Formula & Space group & Case & Theory & ΔE$_{f}$ [eV] \\
\hline
Nb$_{3}$Mo$_{3}$CoAl & R3, No. 146 & neutral nitrogen at an interstitial site, 32-atom cell, from the pure elements & DFT-PBEsol & -1.04 \\